First-principles data

NaSnAs [P63mc] / PBE / density: 4.24 g/cm³ / cohesive energy: 2.74 eV/atom